DFT results

r2SCAN predicts that orthorhombic AlHf2Si2 (Immm, #71) has an elastic stiffness constant C11 of 244 GPa, an elastic stiffness constant C12 of 119 GPa, an elastic stiffness constant C13 of 98.4 GPa, an elastic stiffness constant C22 of 201 GPa, an elastic stiffness constant C23 of 83.5 GPa and an elastic stiffness constant C33 of 299 GPa.